Calculated properties

formula; space group; case; theory; remark; result
α-cristobalite SiO2(101) with 4.9 Q³ silanols/nm²; -; "C atom (in C10H28GeO2SbSi2; bonded to 3 H and C; one of 2 alike) of the adsorbed product of the step O-Ge(OEt)3* + Sb(SiMe3)3 → O-Ge(OEt)2(Sb(SiMe3)2)* + SiMe3(OEt) (earlier: Ge(OEt)4 binds at O-H and loses OEt as EtOH), coverage 0.61 per nm²"; HSE06 ΔSCF on r2SCAN+rVV10 geometries; "not checked against measurements; the product may have lower forms; less sure, as electrons probably drifted into a level that the hole pulls down"; core-level C 1s binding-energy shift (relative to C bonded to 3 H and C in gaseous Ge(OEt)4) -0.13 eV
amorphous InZnO_x (In/Zn = 2/1); -; O atom (bonded to 2 In and 2 Zn at 1.97 to 2.11 Å), defect-free, quenched sample 7; HSE06 on r2SCAN geometries; "such values missed their lab check; a learned potential made the glass; the sign means little, as η is near 1"; quadrupole coupling C_Q of ¹⁷O -1.75 MHz
alpha-quartz germanium dioxide; P3_121; Cr_i diffusion, path: the lowest for long-range travel along one line, charge +3; HSE06; not checked against measurements; migration barrier 0.57 eV
ZB indium phosphide; -; pair made of a hydrogen interstitial defect and phosphorus-site nitrogen (H_i–N_P), charge 0, spin 1/2, about C3v symmetry, nucleus: N with 1 H at 1.03 Å and 3 In at 2.23 Å, part of the defect, 3.35 Å from the atom with the most spin; DD-PBE0 on HSE06 geometries; -; "isotropic ¹⁴N hyperfine coupling a 55.6 MHz; axial ¹⁴N hyperfine coupling b (A∥ = a + 2b) 3.00 MHz; quadrupole coupling eQVzz/h of ¹⁴N 0.12 MHz; net spin on the atom (in its Voronoi cell) 0.059 electrons"
Si-doped AlAs (F-43m, 6.8×10²⁰ cm⁻³, 3.12% of Al sites substituted); -; periodic array of neutral dopants, at the undoped r2SCAN lattice, site symmetry -43m; r2SCAN; not checked against measurements; "mean nearest-neighbor distance of Si 2.413 Å; displacement of Si from the lattice site 0.00 Å; mean nearest-neighbor distance of the replaced atom in the undoped host 2.459 Å"
Pt(PF3) on Si-terminated PtSi(011) (cell axes b < a < c) pre-covered with 10.1 Si/nm²; -; 1.58 nm² cell; rev-vdW-DF2; -; "net Bader charge on the adsorbate -0.95 e; work function change on adsorption 0.18 eV; highest harmonic wavenumber of the adsorbate 824 cm-1"
ordered In0.25Al0.75P; P-43m; indium-site molybdenum (MoIn), an ordered alloy; DD-RSH-CAM; less sure for a partly filled d or f shell; "transition level above valence band (+1/0) 1.41 eV; transition level below conduction band (+1/0) 1.14 eV; transition level above valence band (0/-1) 1.97 eV; transition level below conduction band (0/-1) 0.58 eV"
monoclinic hafnium oxide; P2_1/c; pair made of an oxygen vacancy and hafnium-site yttrium (VO–YHf), charge +1, on the O site with 3 Hf at 2.04 to 2.14 Å, atom: Y with 6 O at 2.15 to 2.30 Å, part of the defect; PBEsol ΔSCF on r2SCAN geometries; such values missed their lab check, which had only other elements; core-level Y 3d binding-energy shift (relative to Y on Hf's site at charge -1) 0.87 eV
cubic Y2O3; Ia-3; Al on Y's site next to Si on Y's site, charge +1, on the Y site with 6 O at 2.28 Å and the Y site with 6 O at 2.25 to 2.33 Å, atom: Al with 5 O at 1.84 to 2.07 Å, part of the defect; r2SCAN ΔSCF; such values missed their lab check, which had only other elements; "core-level Al 2p binding-energy shift (relative to Al on Y's site at charge 0) 0.16 eV; initial-state part of the Al 2p shift (relative to Al on Y's site at charge 0) 0.22 eV; final-state (screening) part of the Al 2p shift (relative to Al on Y's site at charge 0) -0.06 eV"
Se_S–V_S complex with the vacancy across the layer in free-standing monolayer 2H-MoS2; -; -; rev-vdW-DF2; -; most stable charge with Fermi level in mid gap 0.00 e
one Cd adatom on free-standing monolayer 1T-PtSe2 with one Pt vacancy; -; -; r2SCAN+rVV10; "not checked against measurements; may not be converged; a trap on the path costs more to leave; from below, a trap on the path costs more to leave; leaving the opening costs more"; barrier to pass through the sheet from where it lands (from below) 0.84 eV
HfSiO4 (hafnium silicate); I4_1/amd; pair made of an oxygen vacancy and a silicon-on-hafnium antisite defect (VO–SiHf), charge +2; r2SCAN; "such values missed their lab check, which had only other elements; the frozen core may make Hf's shifts 10 to 20% too large"; initial-state Hf 4f binding-energy shift from the perfect crystal (one atom 2.9 Å from the defect's centre) 0.90 eV
amorphous InZnO_x (In/Zn = 1/3); -; "O atom (bonded to 1 In and 3 Zn; 2.73 Å from the defect) at an O vacancy holding two H (charge 0; as two H on metals; the missing O was bonded to 1 In and 3 Zn; nearest metals In at 2.0 Å, Zn at 2.1 Å, Zn at 2.1 Å, Zn at 2.3 Å and In at 3.3 Å)"; r2SCAN; "such values missed their lab check; a learned potential made the glass"; "quadrupole coupling C_Q of ¹⁷O -1.58 MHz; field-gradient asymmetry η 0.88"
amorphous InGaO_x (In/Ga = 1/1); -; "Ga atom (neighbours O at 1.81, 1.88 and 1.97 Å; H at 1.56 Å; nearest metal Ga at 2.77 Å; 1.56 Å from the defect) at an O vacancy holding one H (charge -1; as H on metal; the missing O was bonded to 1 In and 2 Ga; nearest metals Ga at 2.0 Å, Ga at 2.2 Å, In at 2.3 Å, In at 2.8 Å and In at 3.5 Å)"; HSE06 on r2SCAN geometries; "such values missed their lab check; a learned potential made the glass; metals trap two of the electrons, and in HSE06 such forms are almost never as stable as charge +1; includes a lasting rearrangement of the glass"; "quadrupole coupling C_Q of ⁷¹Ga 34.5 MHz; field-gradient asymmetry η 0.60"
Ta(NtBu)(NEt2)3 adsorbed on Si(100)-(2×1), with one NH2 and one H on each dimer, and every NH2 on the same side of the row; -; coverage 0.42 per nm², intact; r2SCAN+rVV10; not checked against measurements; adsorption energy (negative if bound) -0.87 eV
NiCl2 adsorbed on Si-terminated NiSi2(111) precovered with 6.1 I per nm²; -; 1.15 nm² cell; RPBE//rev-vdW-DF2; "the same calculation in rev-vdW-DF2 missed its lab check on clean surfaces; a bond is so stretched that an adsorbate may be little more than its pieces"; adsorption energy (negative if bound) -1.42 eV